First-principles data

## tetragonal PoAlGaS4 [I-4, no. 82]
HSE06 results
remark: doubtful: it includes the strain energy of another functional's geometry
ΔH_mix relative to PoAl2S4 (I4/m) and PoGa2S4 (I4/m): 1.569 meV/atom